| formula | symmetry | system | theory | remark | energy of formation [eV] |
|---|---|---|---|---|---|
| Al4 Ga1 In2 P7 | Cm, No. 8 | neutral Al vacancy defect (Vac<sub>Al</sub>) (site 4 of 4), pure-element reservoirs, 28-atom supercell | MACE-MPA-0 (machine-learned potential) | - | 3.51 |
| AgGeAsO5 | C2/c | neutral As vacancy, 32-atom cell, from the pure elements | TM | doubtful: it includes the strain energy of another functional's geometry | 7.05 |
| AuCu2 | P63/mmc | neutral Cu vacancy (12-fold site), 36-atom cell, Cu-rich | r2SCAN+SOC | doubtful: it includes the strain energy of another functional's geometry | 0.45 |
| Au1 C2 Cr4 Ga1 | P-6m2, No. 187 | neutral C vacancy defect (Vac<sub>C</sub>), pure-element reservoirs, 32-atom supercell | GAM | doubtful: it includes the strain energy of another functional's geometry | -0.33 |